Simulation summary

freestanding HfO2 membrane with (010) faces and 6 cation layers, derived from the monoclinic P21/c polymorph, NH-for-O exchange at a coverage of 2 per 26 Å² on each surface by r²SCAN+rVV10 (remark: not checked against measurements) -> mean surface M–(μ_4-N) bond distance 2.16 Å, average Bader charge of 4-fold coordinated surface N -1.71 e, mean cation–NH2 bond distance for 2-fold coordinated NH2 at the surface 2.27 Å, average Bader charge on surface NH2 groups coordinated to 2 metal atoms -0.64 e, mean surface M–(μ_2-O) bond distance 1.99 Å, average Bader charge of 2-fold coordinated surface O -1.28 e
a free-standing (100) film of 6 cation layers cut from monoclinic (P21/c) ZrO2, with 1 × (O replaced by NH) on each face per 28 Å² cell by r²SCAN+rVV10 (remark: not checked against measurements) -> mean bond length of N bound to 4 cations (inside the film) 2.12 Å, mean Bader charge of N bound to 4 cations (inside the film) -1.63 e
a free-standing (10-10) film of 6 cation layers cut from wurtzite (P63mc) AlN, 2×1 cell, with 3 H2O taken up on each face per 31 Å² cell by r²SCAN+rVV10 (remark: not checked against measurements) -> mean surface M–(μ_4-N) bond distance 1.90 Å, average Bader charge of 4-fold coordinated surface N -2.41 e, mean cation–NH2 bond distance for 1-fold coordinated NH2 at the surface 1.79 Å, mean Bader charge qB of surface NH2 ligands bound to 1 metal centre -0.78 e, average QTAIM charge of surface NH3 without cation coordination 0.03 e, mean surface M–(μ_3-O) bond distance 1.82 Å
freestanding GaN thin film with (10-10) orientation and 6 cation layers derived from the wurtzite structure (P63mc), (2×1) cell, 2 NH3(ads)/33 Å² on each side by r²SCAN+rVV10 (remark: not checked against measurements) -> mean surface M–(μ_4-N) bond distance 1.95 Å, average Bader charge of 4-fold coordinated surface N -1.63 e, mean cation–NH bond distance for 3-fold coordinated NH at the surface 1.95 Å, average Bader charge on surface NH groups coordinated to 3 metal atoms -1.08 e, mean cation–NH2 bond distance for 1-fold coordinated NH2 at the surface 1.89 Å, mean Bader charge qB of surface NH2 ligands bound to 1 metal centre -0.58 e
isolated slab with 6 metal-atom layers built from bulk ferroelectric Pca21 Hf0.5Zr0.5O2 in the (001) orientation, polar axis c, Hf and Zr in alternate planes, with 2 × (O replaced by NH) on each face per 26 Å² cell, faces named by its polarization as cut by r²SCAN+rVV10 (remark: not checked against measurements; the film left that phase as it relaxed, and what it became depends on the search) -> average bond length of 4-fold coordinated N at the positive polar surface 2.19 Å, mean QTAIM charge of N with 4 nearest-neighbour cations at the polarisation's positive face -1.71 e, mean distance from NH2 to its 2 neighboring cations at the surface with positive polarization charge 2.34 Å, average Bader charge of NH2 coordinated to 2 cations on the positively polarized surface -0.68 e, average bond length of 2-fold coordinated O at the positive polar surface 2.02 Å, mean QTAIM charge of O with 2 nearest-neighbour cations at the polarisation's positive face -1.29 e